First-principles data

HSE06 predicts that Ba2Au4Zn3Ga [P-4m2, no. 115] has a theoretical bandgap energy of 0.00 eV.

PBEsol predicts that CaPb2S3 [P-3m1, no. 164] has a mean atomic volume of 24.8 Å³ per atom.

r²SCAN predicts that RhNi2Pt2 [C2/m, no. 12] has a mean atomic volume of 13.4 Å³ per atom.

r²SCAN gives BaAu2SiS3Se [P1, no. 1] (P1 order with 50% unlike pairs) a mean atomic volume of 25.5 Å³ per atom.

PET-OMat-S (machine-learned potential) gives SrLi2Ni [Cmcm] (on the lattice of SrLi2Pd) an arithmetic mean of the Voigt and Reuss shear moduli of 14.79 GPa, a modulus of elasticity (Hill average) of 35.32 GPa, a Poisson's ratio νH in the Hill approximation of 0.194, a longitudinal sound speed in the polycrystalline material of 3.742 km/s, a transverse wave speed cT in a polycrystalline solid of 2.307 km/s and an elastic Debye temperature θD of 263.0 K.

HSE06 gives Mn4NiC2As [P-6m2, no. 187] (+0.8% biaxial strain in the (11-20) plane) a theoretical bandgap energy of 0.00 eV.

r2SCAN+D3(BJ) predicts that SbOBr [P4/nmm, no. 129] (+4.5% biaxial strain in the (001) plane) has a theoretical bandgap energy of 1.41 eV.

PBEsol gives Mn3Co3Ni2 [Immm, no. 71] (+1% biaxial strain in the (100) plane) a mean atomic volume of 10.9 Å³ per atom.

rigid-ion Morse (force field) gives Ba4Ge3O10 [I4/mmm, no. 139] a mean atomic volume of 13.1 Å³ per atom.

r²SCAN gives FeIrZn4 [C2/m] a bulk elastic modulus of 155 GPa.

r²SCAN gives NbSi2O6 [P-31m] (-0.75% uniaxial strain along [0001]) an average Poisson strain of 0.184 %.

HSE06 predicts that Ca3YPt4 [I4/mmm] (+1.5% uniaxial strain along [001], other dimensions held) has an electronic DOS in a window of about ±0.2 eV centered on the Fermi energy of 0.262 states/eV per atom, a strain energy of 1.657 meV/atom and an axial stress under uniaxial loading (tensile positive) of 1.776 GPa.